| crystal | system | functional | remark | result |
|---|---|---|---|---|
| aqueous Si(OH)3-OSi(OH)3 + H3PO4 reaction (Si–O cleavage, SiO2 cluster model) | no additional explicit H2O molecules, 1 mol/L etchant, associative route | r²SCAN-D4/SMD//B3LYP-D4 | this method missed its lab check | Gibbs energy of activation at 25 °C taken as the largest increase from the reactants or any preceding minimum 80.7 kJ/mol; log10 of the per-bond transition state theory rate in s⁻¹ at 25 °C in 1 M etchant -1.3 |
| the aqueous oxidation of the Ge-Ge bond of Ge(OH)F2-GeH3 (a cluster model of germanium) by H2O2 | 3 further explicit waters, etchant at 1 mol/L, a second alternative to the lowest path found, multistep oxidation | PBE0-D3(BJ)/SMD//B3LYP-D4 | this method missed its lab check; ωB97M-V's barriers for Ge and SiGe are far above those from measured etch rates | Gibbs energy of activation at 25 °C taken as the largest increase from the reactants or any preceding minimum 106.8 kJ/mol |
| aqueous cleavage of the Si-Si bond of Si(OH)F-Si on an edge of a ten-atom cage cut from silicon and capped with H, as on a (100) face (a cluster model of silicon) by acid hydrolysis with H3O⁺ | 1 M etchant, 3 more waters treated explicitly, associative channel | ωB97M-V/SMD//B3LYP-D4 | this method missed its lab check; probably too high, as the hydronium must stay beside the bond | Gibbs energy of activation at 25 °C taken as the largest increase from the reactants or any preceding minimum 119.1 kJ/mol; log10 of the per-bond transition state theory rate in s⁻¹ at 25 °C in 1 M etchant -8.1; common logarithm of the per-bond second-order rate constant k2 in L mol⁻¹ s⁻¹ (Eyring theory, 25 °C, infinite dilution) -8.1 |
| the aqueous cleavage of the Si-N bond of Si(CH2SiH3)(OH)2-NHSiH3 (a cluster model of SiCN) by H3PO4 with H3O⁺ | 3 further explicit waters, etchant at 1 mol/L, its parts already together, associative path | r²SCAN-D4/SMD//B3LYP-D4 | this method missed its lab check; ωB97M-V's Si-N barriers are far below those from measured etch rates | Gibbs energy of activation at 25 °C taken as the largest increase from the reactants or any preceding minimum 40.4 kJ/mol; log10(k_Eyring/s⁻¹) per bond at 25 °C with 1 mol/L pre-associated etchant 5.7 |
| wet-etch step cleaving the Si-H bond of Si(GeH3)3-H (SiGe cluster model) with OH⁻ and N(CH3)4⁺ in water | associative reaction path, 1 M etchant as a preformed complex, 3 added explicit waters | r²SCAN-D4/SMD//B3LYP-D4 | this method missed its lab check | Gibbs energy of activation at 25 °C taken as the largest increase from the reactants or any preceding minimum 74.5 kJ/mol; log10(k_Eyring/s⁻¹) per bond at 25 °C with 1 mol/L pre-associated etchant -0.3 |
| the aqueous cleavage of the Si-O bond of Si(OH)3-OTi(OH)3 (a cluster model of a silicate of Ti) by HF with H3O⁺ | 3 further explicit waters, etchant at 1 mol/L, its parts already together, associative path | PBE0-D3(BJ)/SMD//B3LYP-D4 | this method missed its lab check; the metal has fewer neighbors than in many solids, so may react far more easily than its film; the metal may hold too few waters; forms with a further bridge, which can be much lower, were left out | Gibbs energy of activation at 25 °C taken as the largest increase from the reactants or any preceding minimum 36.5 kJ/mol; log10(k_Eyring/s⁻¹) per bond at 25 °C with 1 mol/L pre-associated etchant 6.4 |
| F⁻-mediated splitting of WO2(OH)-OWO2OH (WO3 model cluster) at its W–O bond under aqueous conditions | 1 M etchant, 3 extra explicit solvent waters, competing path to the lowest found, bond from metal to incoming group forms first | ωB97M-V/SMD//B3LYP-D4 | this method missed its lab check; the metal has fewer neighbors than in many solids, so may react far more easily than its film; the metal may hold too few waters; ωB97M-V's barriers on metals are below measured ones; forms with a further bridge, which can be much lower, were left out | Gibbs energy of activation at 25 °C taken as the largest increase from the reactants or any preceding minimum 38.4 kJ/mol |
| Si-C scission of SiF3-CH2F by undissociated HF in water, modelling a low-k film before or after plasma exposure | 1 M etchant, 3 more waters treated explicitly, associative channel | r²SCAN-D4/SMD//B3LYP-D4 | this method missed its lab check | effective activation Gibbs energy at 25 °C (maximum rise above the lowest preceding minimum, reactants and off-path minima included) 117.4 kJ/mol; log10 of the per-bond transition state theory rate in s⁻¹ at 25 °C in 1 M etchant -7.8 |
| Si(OSiH3)(OH)2–OSiH3 + H3O⁺(aq) (Si–O acid hydrolysis, SiO2 cluster model) | 1 M etchant, 6 more waters treated explicitly, associative channel | ωB97M-V/C-PCM//B3LYP-D4 | this method missed its lab check; probably too high, as the hydronium must stay beside the bond | Gibbs energy of activation at 25 °C taken as the largest increase from the reactants or any preceding minimum 88.7 kJ/mol; log10 of the per-bond transition state theory rate in s⁻¹ at 25 °C in 1 M etchant -2.8 |
| aqueous In(OH)2(H2O)-AsH2 + HF reaction (In–As cleavage, InAs cluster model) | 1 M etchant, 6 extra explicit solvent waters, competing path to the lowest found, bond from metal to incoming group forms first | ωB97M-V/C-PCM//B3LYP-D4 | this method missed its lab check; rough, as a constrained structure stands in for a saddle; the metal has fewer neighbors than in many solids, so may react far more easily than its film; the metal may hold too few waters; ωB97M-V's barriers on metals are below measured ones | Gibbs energy of activation at 25 °C taken as the largest increase from the reactants or any preceding minimum 111.9 kJ/mol |
| Si-Si bond oxidation by H2O2 in water (silicon cluster model SiH2(SiH3)-SiH3) | 2 extra explicit H2O, [etchant] = 1 M, multistep oxidation, not the lowest path found | r²SCAN-D4/SMD//B3LYP-D4 | this method missed its lab check; a structure keeps a stray imaginary mode | Gibbs energy of activation at 25 °C taken as the largest increase from the reactants or any preceding minimum 115.6 kJ/mol |
| neutral aqueous hydrolysis of Si(OH)F2–OSiH3 (a cluster mimicking SiO2) at the Si–O bond | competing associative path, not the lowest found, 6 extra explicit waters, pure water | ωB97M-V/C-PCM//B3LYP-D4 | this method missed its lab check | Gibbs energy of activation at 25 °C taken as the largest increase from the reactants or any preceding minimum 44.9 kJ/mol |
| Y-O bond breaking by aqueous H2O2 in the Y(OH)2(H2O)-OSi(OH)3 cluster model of Y silicate without splitting the etchant's O-O bond | 3 additional explicit water molecules, 1 M etchant, pathway in which the metal first binds the incoming group | ωB97M-V/C-PCM//B3LYP-D4 | this method missed its lab check; the metal has fewer neighbors than in many solids, so may react far more easily than its film; the metal may hold too few waters; ωB97M-V's barriers on metals are below measured ones; forms with a further bridge, which can be much lower, were left out | Gibbs energy of activation at 25 °C taken as the largest increase from the reactants or any preceding minimum 38.9 kJ/mol; log10 of the per-bond transition state theory rate in s⁻¹ at 25 °C in 1 M etchant 6.0 |
| the aqueous cleavage of the Si-O bond of Si(CH2CH2CF3)(CH3)2-OSiH3 (a cluster model of a silylated oxide or low-k film) by water | 3 further explicit waters, in pure water, an alternative to the lowest path found, direct path with no adduct | PBE0-D3(BJ)/SMD//B3LYP-D4 | this method missed its lab check | Gibbs energy of activation at 25 °C taken as the largest increase from the reactants or any preceding minimum 145.7 kJ/mol |
| H3O⁺-assisted cleavage of the Si-Si bond in the silicon model cluster SiF3-SiH3 by HF in water | associative reaction path, 1 M etchant as a preformed complex, 3 added explicit waters | PBE0-D3(BJ)/SMD//B3LYP-D4 | this method missed its lab check | Gibbs energy of activation at 25 °C taken as the largest increase from the reactants or any preceding minimum 142.3 kJ/mol; log10(k_Eyring/s⁻¹) per bond at 25 °C with 1 mol/L pre-associated etchant -12.1 |
| aqueous cleavage of the Si-O bond of Si(OH)-O at a corner of the cube Si8O12, whose other corners bear H (a cluster model of SiO2) by HF with H3O⁺ | 1 M pre-complexed etchant, +3 explicit H2O, associative route, alternative to the lowest route found | PBE0-D3(BJ)/SMD//B3LYP-D4 | this method missed its lab check | Gibbs energy of activation at 25 °C taken as the largest increase from the reactants or any preceding minimum 79.4 kJ/mol |